{"formula": "TlMn(PO₄)₂", "sg": "R3̄", "xc": "r2SCAN+U", "modulus of the Mn atomic spin moment with SO coupling [μB]": 2.59, "total spin moment (SOC included) [μB per formula unit]": 2.75}